Simulation summary

Calculations on Sr2CdGeO5 in #25 (on the lattice of Ba2CdGeO5) with DFT (r2SCAN) yield a density of states within about 0.2 eV of the Fermi energy of 0.133 states/eV per atom.

Calculations on CoCu2In in #99 with WC yield a density of states within about 0.2 eV of the Fermi energy of 0.696 states/eV per atom, an average vF of 3.394 10⁵ m/s, a spin polarisation near the Fermi level of -22.01 % and a maximum spin magnetic moment on a single atom of 0.596 μ_B.